Simulation summary

RbIClF [No. 8]; r2SCAN+rVV10; net spin moment 0.00 Bohr magnetons per atom
CdSb2Se [No. 194]; r2SCAN+rVV10; net spin moment 0.00 Bohr magnetons per atom
Li3Br2Cl [No. 164]; r2SCAN; net spin moment 0.00 Bohr magnetons per atom
Ca4Ga2As2S3 [R-3m]; r2SCAN; net spin moment 0.00 Bohr magnetons per atom
TcAlGe [No. 107]; r2SCAN; net spin moment 0.00 Bohr magnetons per atom
KNaB2O4 [No. 148]; r2SCAN; net spin moment 0.00 Bohr magnetons per atom
WB2O6 [No. 8]; r2SCAN; net spin moment 0.00 Bohr magnetons per atom
KVOBr2 [No. 123]; r2SCAN+rVV10 (remark: the magnetic order is undecided); net spin moment 0.40 Bohr magnetons per atom
Ta2CSe2 [P-3m1]; r2SCAN; net spin moment 0.00 Bohr magnetons per atom
CsZnGaSe3 [No. 38]; r2SCAN; net spin moment 0.00 Bohr magnetons per atom
Cs2SnAs2 [No. 72]; r2SCAN+rVV10; net spin moment 0.00 Bohr magnetons per atom
orthorhombic barium indate; r2SCAN; net spin moment 0.00 Bohr magnetons per atom
Li4Zn2(CN2)2C [No. 119]; r2SCAN; net spin moment 0.00 Bohr magnetons per atom
antiperovskite Ni3CuN; r2SCAN; net spin moment 0.20 Bohr magnetons per atom
Rb4InP2I [No. 166]; r2SCAN+rVV10; net spin moment 0.00 Bohr magnetons per atom
KGa2AsSe2 [No. 115]; r2SCAN+rVV10; net spin moment 0.00 Bohr magnetons per atom
RbNaBaH4 [No. 107]; rev-vdW-DF2; net spin moment 0.00 Bohr magnetons per atom
CuNbOCl4 [P1]; r2SCAN+rVV10; net spin moment 0.00 Bohr magnetons per atom
Nb2Ni3S8 [No. 55]; r2SCAN; net spin moment 0.00 Bohr magnetons per atom
ordered Ba0.875Sr0.125 [No. 229]; r2SCAN; net spin moment 0.00 Bohr magnetons per atom
Tl2PdBr6 [No. 148]; r2SCAN+rVV10; net spin moment 0.00 Bohr magnetons per atom
LiTcN2 [No. 194]; r2SCAN; net spin moment 0.00 Bohr magnetons per atom
LiInSn2Se4 [No. 12]; r2SCAN+rVV10; net spin moment 0.00 Bohr magnetons per atom
MgCuAs [No. 62]; r2SCAN; net spin moment 0.00 Bohr magnetons per atom